crystal; symmetry; case; functional; result; experiment
γ''-NbNi3; I4/mmm; -; DFT (r2SCAN); "lattice constant a 3.605 Å; lattice constant c 7.418 Å; density 9.266 g/cm³; mean distance to the nearest neighbour 2.549 Å; shortest distance from Ni to its first shell of neighbours 2.549 Å; longest distance from Ni to its first shell of neighbours 2.586 Å"; a = 3.624, c = 7.406 Å (γ'' (body-centred tetragonal))
Fe6CN2; P-31m; at 20 GPa; optB88-vdW; net magnetic moment 0.7 μB/atom; -
Ag2Ta2Se5S; Cm; +1% [010] uniaxial strain; DFT-PBEsol; "density of states within about 0.2 eV of the Fermi level 0.069 states/eV per atom; energy relative to the unstrained cell 0.545 meV/atom; uniaxial stress, positive in tension 1.105 GPa"; -
SnGe5S6; P2/m; -; DFT-PBEsol; volume 20 Å³/atom; -
Ca3Mg6Sb2NAs3; P31m; -; PET-MAD-S 1.6 (machine-learned potential); formation energy -1.0 eV/atom; -
HfZrTi2Ni4Si4; Cm; +2.4% [100] uniaxial strain; v2-sregTM; density of states within about 0.4 eV of the Fermi level 0.647 states/eV per atom; -
Cs2BaSrTe2F2; P4mm; -; hybrid DFT (HSE06); calculated smallest direct gap 1.948 eV; -
Ca2MgZnN; P4/mmm; -; DFT (LDA); "density of states within about 0.2 eV of the Fermi level 0.559 states/eV per atom; shear modulus (Hill average) 44.53 GPa; Young's modulus (Hill average) 109.8 GPa; elastic constant C11 133.8 GPa; elastic constant C12 28.40 GPa; elastic constant C13 40.51 GPa"; -